Computed values

an isolated pair of neutral Cu and Hg atoms, lowest electronic state found, the interaction energy over the bare nuclei's repulsion by scalar-relativistic r2SCAN (remark: not checked against measurements) => screening function of the repulsive pair potential at 0.35 Å 0.0851, screening function of the repulsive pair potential at 0.4 Å 0.0664, screening function of the repulsive pair potential at 0.45 Å 0.0527, screening function of the repulsive pair potential at 0.5 Å 0.0422, screening function of the repulsive pair potential at 0.6 Å 0.0267, screening function of the repulsive pair potential at 0.7 Å 0.0172
an isolated pair of neutral Cu and Y atoms, lowest electronic state found, the interaction energy over the bare nuclei's repulsion by scalar-relativistic r2SCAN (remark: not checked against measurements) => screening function of the repulsive pair potential at 0.25 Å 0.176, screening function of the repulsive pair potential at 0.3 Å 0.136, screening function of the repulsive pair potential at 0.35 Å 0.106, screening function of the repulsive pair potential at 0.4 Å 0.0845, screening function of the repulsive pair potential at 0.45 Å 0.0679, screening function of the repulsive pair potential at 0.5 Å 0.0550
Ne–Mg pair (neutral atoms, isolated), lowest state found, V(r)/(Z_1Z_2e²/4πε_0r) by scalar-relativistic r2SCAN (remark: not checked against measurements) => screening function of the repulsive pair potential at 0.8 Å 0.0418, screening function of the repulsive pair potential at 0.9 Å 0.0284, screening function of the repulsive pair potential at 1 Å 0.0190, screening function of the repulsive pair potential at 1.1 Å 0.0126, screening function of the repulsive pair potential at 1.2 Å 0.00847, screening function of the repulsive pair potential at 1.3 Å 0.00575
Kr–Rh pair (neutral atoms, isolated), lowest state found, V(r)/(Z_1Z_2e²/4πε_0r) by scalar-relativistic r2SCAN (remark: not checked against measurements) => screening function of the repulsive pair potential at 1.3 Å 0.00268, screening function of the repulsive pair potential at 1.4 Å 0.00187, screening function of the repulsive pair potential at 1.5 Å 0.00129, screening function of the repulsive pair potential at 1.6 Å 0.000891, screening function of the repulsive pair potential at 1.8 Å 0.000394, screening function of the repulsive pair potential at 2 Å 0.000153
Al–Br pair (neutral atoms, isolated), lowest state found, V(r)/(Z_1Z_2e²/4πε_0r) by scalar-relativistic r2SCAN (remark: not checked against measurements) => screening function of the repulsive pair potential at 1.8 Å -0.000489, screening function of the repulsive pair potential at 2 Å -0.00119
Be–Lu pair (neutral atoms, isolated), lowest state found, V(r)/(Z_1Z_2e²/4πε_0r) by scalar-relativistic r2SCAN (remark: not checked against measurements) => screening function of the repulsive pair potential at 1 Å 0.00940, screening function of the repulsive pair potential at 1.1 Å 0.00667, screening function of the repulsive pair potential at 1.2 Å 0.00482, screening function of the repulsive pair potential at 1.3 Å 0.00357, screening function of the repulsive pair potential at 1.4 Å 0.00271, screening function of the repulsive pair potential at 1.5 Å 0.00209
an isolated pair of neutral Sc atoms, lowest electronic state found, the interaction energy over the bare nuclei's repulsion by scalar-relativistic r2SCAN (remark: not checked against measurements) => screening function of the repulsive pair potential at 1.8 Å 0.000266, screening function of the repulsive pair potential at 2 Å -0.000133, screening function of the repulsive pair potential at 2.2 Å -0.000327
an isolated pair of neutral Co and Hg atoms, lowest electronic state found, the interaction energy over the bare nuclei's repulsion by scalar-relativistic r2SCAN (remark: not checked against measurements; r2SCAN's free Co atom has a configuration that isn't the lowest in CCSD(T)) => screening function of the repulsive pair potential at 1.6 Å 0.000674, screening function of the repulsive pair potential at 1.8 Å 0.000284, screening function of the repulsive pair potential at 2 Å 8.73e-05, screening function of the repulsive pair potential at 2.2 Å -2.44e-06, screening function of the repulsive pair potential at 2.4 Å -3.74e-05
F–Zn pair (neutral atoms, isolated), lowest state found, V(r)/(Z_1Z_2e²/4πε_0r) by scalar-relativistic r2SCAN (remark: not checked against measurements) => screening function of the repulsive pair potential at 0.15 Å 0.353, screening function of the repulsive pair potential at 0.2 Å 0.268, screening function of the repulsive pair potential at 0.25 Å 0.211, screening function of the repulsive pair potential at 0.3 Å 0.171, screening function of the repulsive pair potential at 0.35 Å 0.134, screening function of the repulsive pair potential at 0.4 Å 0.105
an isolated pair of neutral P and Bi atoms, lowest electronic state found, the interaction energy over the bare nuclei's repulsion by scalar-relativistic r2SCAN (remark: not checked against measurements) => screening function of the repulsive pair potential at 0.7 Å 0.0246, screening function of the repulsive pair potential at 0.8 Å 0.0172, screening function of the repulsive pair potential at 0.9 Å 0.0121
Sr–Au pair (neutral atoms, isolated), lowest state found, V(r)/(Z_1Z_2e²/4πε_0r) by scalar-relativistic r2SCAN (remark: not checked against measurements) => screening function of the repulsive pair potential at 2.4 Å -0.000133
an isolated pair of neutral Y and Tc atoms, lowest electronic state found, the interaction energy over the bare nuclei's repulsion by scalar-relativistic r2SCAN (remark: not checked against measurements) => screening function of the repulsive pair potential at 0.7 Å 0.0238, screening function of the repulsive pair potential at 0.8 Å 0.0167, screening function of the repulsive pair potential at 0.9 Å 0.0114
system of two uncharged Ar atoms in free space, lowest state found, V(r)/(Z_1Z_2e²/4πε_0r) by scalar-relativistic r2SCAN (remark: this method missed its lab check on noble gases' repulsion below 80 eV) => screening function of the repulsive pair potential at 0.45 Å 0.0996, screening function of the repulsive pair potential at 0.5 Å 0.0838, screening function of the repulsive pair potential at 0.6 Å 0.0621, screening function of the repulsive pair potential at 0.7 Å 0.0483, screening function of the repulsive pair potential at 0.8 Å 0.0370, screening function of the repulsive pair potential at 0.9 Å 0.0275
an isolated pair of neutral Sc and Te atoms, lowest electronic state found, the interaction energy over the bare nuclei's repulsion by scalar-relativistic r2SCAN (remark: not checked against measurements) => screening function of the repulsive pair potential at 0.6 Å 0.0400, screening function of the repulsive pair potential at 0.7 Å 0.0275, screening function of the repulsive pair potential at 0.8 Å 0.0198, screening function of the repulsive pair potential at 0.9 Å 0.0148, screening function of the repulsive pair potential at 1 Å 0.0112, screening function of the repulsive pair potential at 1.1 Å 0.00835
V–Pd pair (neutral atoms, isolated), lowest state found, V(r)/(Z_1Z_2e²/4πε_0r) by scalar-relativistic r2SCAN (remark: not checked against measurements; r2SCAN's free V atom has a configuration that isn't the lowest in CCSD(T)) => screening function of the repulsive pair potential at 0.9 Å 0.0109, screening function of the repulsive pair potential at 1 Å 0.00739, screening function of the repulsive pair potential at 1.1 Å 0.00495, screening function of the repulsive pair potential at 1.2 Å 0.00325, screening function of the repulsive pair potential at 1.3 Å 0.00206, screening function of the repulsive pair potential at 1.4 Å 0.00125
Rb–Bi pair (neutral atoms, isolated), lowest state found, V(r)/(Z_1Z_2e²/4πε_0r) by scalar-relativistic r2SCAN (remark: not checked against measurements; lacks spin-orbit coupling, which matters here) => screening function of the repulsive pair potential at 1.8 Å 0.000621, screening function of the repulsive pair potential at 2 Å 0.000343, screening function of the repulsive pair potential at 2.2 Å 0.000189, screening function of the repulsive pair potential at 2.4 Å 0.000106, screening function of the repulsive pair potential at 2.6 Å 3.14e-05, screening function of the repulsive pair potential at 2.8 Å -1.42e-05
Na–Zn pair (neutral atoms, isolated), lowest state found, V(r)/(Z_1Z_2e²/4πε_0r) by scalar-relativistic r2SCAN (remark: not checked against measurements) => screening function of the repulsive pair potential at 0.45 Å 0.0845, screening function of the repulsive pair potential at 0.5 Å 0.0690, screening function of the repulsive pair potential at 0.6 Å 0.0476, screening function of the repulsive pair potential at 0.7 Å 0.0341, screening function of the repulsive pair potential at 0.8 Å 0.0241, screening function of the repulsive pair potential at 0.9 Å 0.0165
Ca–Kr pair (neutral atoms, isolated), lowest state found, V(r)/(Z_1Z_2e²/4πε_0r) by scalar-relativistic r2SCAN (remark: not checked against measurements) => screening function of the repulsive pair potential at 0.6 Å 0.0433, screening function of the repulsive pair potential at 0.7 Å 0.0316, screening function of the repulsive pair potential at 0.8 Å 0.0238, screening function of the repulsive pair potential at 0.9 Å 0.0179, screening function of the repulsive pair potential at 1 Å 0.0134, screening function of the repulsive pair potential at 1.1 Å 0.0101
Ru–Sn pair (neutral atoms, isolated), lowest state found, V(r)/(Z_1Z_2e²/4πε_0r) by scalar-relativistic r2SCAN (remark: not checked against measurements) => screening function of the repulsive pair potential at 1.4 Å 0.00192, screening function of the repulsive pair potential at 1.5 Å 0.00130, screening function of the repulsive pair potential at 1.6 Å 0.000858, screening function of the repulsive pair potential at 1.8 Å 0.000269, screening function of the repulsive pair potential at 2 Å -2.91e-05, screening function of the repulsive pair potential at 2.2 Å -0.000166
Nb–Xe pair (neutral atoms, isolated), lowest state found, V(r)/(Z_1Z_2e²/4πε_0r) by scalar-relativistic r2SCAN (remark: not checked against measurements) => screening function of the repulsive pair potential at 0.8 Å 0.0161, screening function of the repulsive pair potential at 0.9 Å 0.0117, screening function of the repulsive pair potential at 1 Å 0.00865, screening function of the repulsive pair potential at 1.1 Å 0.00647, screening function of the repulsive pair potential at 1.2 Å 0.00487, screening function of the repulsive pair potential at 1.3 Å 0.00367
Zn–Sn pair (neutral atoms, isolated), lowest state found, V(r)/(Z_1Z_2e²/4πε_0r) by scalar-relativistic r2SCAN (remark: not checked against measurements) => screening function of the repulsive pair potential at 0.7 Å 0.0225, screening function of the repulsive pair potential at 0.8 Å 0.0159, screening function of the repulsive pair potential at 0.9 Å 0.0113, screening function of the repulsive pair potential at 1 Å 0.00781, screening function of the repulsive pair potential at 1.1 Å 0.00535, screening function of the repulsive pair potential at 1.2 Å 0.00368
Fe–Re pair (neutral atoms, isolated), lowest state found, V(r)/(Z_1Z_2e²/4πε_0r) by scalar-relativistic r2SCAN (remark: not checked against measurements; lacks spin-orbit coupling, which matters here) => screening function of the repulsive pair potential at 1.6 Å 0.000122, screening function of the repulsive pair potential at 1.8 Å -2.56e-05, screening function of the repulsive pair potential at 2 Å -9.32e-05
Si–Br pair (neutral atoms, isolated), lowest state found, V(r)/(Z_1Z_2e²/4πε_0r) by scalar-relativistic r2SCAN (remark: not checked against measurements) => screening function of the repulsive pair potential at 0.2 Å 0.263, screening function of the repulsive pair potential at 0.25 Å 0.205, screening function of the repulsive pair potential at 0.3 Å 0.159, screening function of the repulsive pair potential at 0.35 Å 0.126, screening function of the repulsive pair potential at 0.4 Å 0.103, screening function of the repulsive pair potential at 0.45 Å 0.0852
W–Pb pair (neutral atoms, isolated), lowest state found, V(r)/(Z_1Z_2e²/4πε_0r) by scalar-relativistic r2SCAN (remark: not checked against measurements; lacks spin-orbit coupling, which matters here) => screening function of the repulsive pair potential at 1.2 Å 0.00202, screening function of the repulsive pair potential at 1.3 Å 0.00145, screening function of the repulsive pair potential at 1.4 Å 0.00104, screening function of the repulsive pair potential at 1.5 Å 0.000735, screening function of the repulsive pair potential at 1.6 Å 0.000512, screening function of the repulsive pair potential at 1.8 Å 0.000228
Ti–Ga pair (neutral atoms, isolated), lowest state found, V(r)/(Z_1Z_2e²/4πε_0r) by scalar-relativistic r2SCAN (remark: not checked against measurements) => screening function of the repulsive pair potential at 0.25 Å 0.190, screening function of the repulsive pair potential at 0.3 Å 0.148, screening function of the repulsive pair potential at 0.35 Å 0.118, screening function of the repulsive pair potential at 0.4 Å 0.0963, screening function of the repulsive pair potential at 0.45 Å 0.0767, screening function of the repulsive pair potential at 0.5 Å 0.0602
Ar–Nb pair (neutral atoms, isolated), lowest state found, V(r)/(Z_1Z_2e²/4πε_0r) by scalar-relativistic r2SCAN (remark: not checked against measurements) => screening function of the repulsive pair potential at 0.25 Å 0.188, screening function of the repulsive pair potential at 0.3 Å 0.149, screening function of the repulsive pair potential at 0.35 Å 0.121, screening function of the repulsive pair potential at 0.4 Å 0.0972, screening function of the repulsive pair potential at 0.45 Å 0.0778, screening function of the repulsive pair potential at 0.5 Å 0.0634
an isolated pair of neutral Te and Ir atoms, lowest electronic state found, the interaction energy over the bare nuclei's repulsion by scalar-relativistic r2SCAN (remark: not checked against measurements) => screening function of the repulsive pair potential at 0.4 Å 0.0597, screening function of the repulsive pair potential at 0.45 Å 0.0467, screening function of the repulsive pair potential at 0.5 Å 0.0373, screening function of the repulsive pair potential at 0.6 Å 0.0249, screening function of the repulsive pair potential at 0.7 Å 0.0167, screening function of the repulsive pair potential at 0.8 Å 0.0113
Se–Pb pair (neutral atoms, isolated), lowest state found, V(r)/(Z_1Z_2e²/4πε_0r) by scalar-relativistic r2SCAN (remark: not checked against measurements) => screening function of the repulsive pair potential at 0.8 Å 0.0125, screening function of the repulsive pair potential at 0.9 Å 0.00867, screening function of the repulsive pair potential at 1 Å 0.00599
an isolated pair of neutral Cl and Cd atoms, lowest electronic state found, the interaction energy over the bare nuclei's repulsion by scalar-relativistic r2SCAN (remark: not checked against measurements) => screening function of the repulsive pair potential at 2.2 Å -0.000383
S–Ti pair (neutral atoms, isolated), lowest state found, V(r)/(Z_1Z_2e²/4πε_0r) by scalar-relativistic r2SCAN (remark: not checked against measurements) => screening function of the repulsive pair potential at 0.45 Å 0.0924, screening function of the repulsive pair potential at 0.5 Å 0.0770, screening function of the repulsive pair potential at 0.6 Å 0.0553, screening function of the repulsive pair potential at 0.7 Å 0.0412
an isolated pair of neutral Ag and In atoms, lowest electronic state found, the interaction energy over the bare nuclei's repulsion by scalar-relativistic r2SCAN (remark: not checked against measurements) => screening function of the repulsive pair potential at 0.35 Å 0.0932, screening function of the repulsive pair potential at 0.4 Å 0.0735, screening function of the repulsive pair potential at 0.45 Å 0.0597, screening function of the repulsive pair potential at 0.5 Å 0.0494, screening function of the repulsive pair potential at 0.6 Å 0.0338, screening function of the repulsive pair potential at 0.7 Å 0.0226
Br–Re pair (neutral atoms, isolated), lowest state found, V(r)/(Z_1Z_2e²/4πε_0r) by scalar-relativistic r2SCAN (remark: not checked against measurements) => screening function of the repulsive pair potential at 0.35 Å 0.0829, screening function of the repulsive pair potential at 0.4 Å 0.0648, screening function of the repulsive pair potential at 0.45 Å 0.0515, screening function of the repulsive pair potential at 0.5 Å 0.0409, screening function of the repulsive pair potential at 0.6 Å 0.0257, screening function of the repulsive pair potential at 0.7 Å 0.0168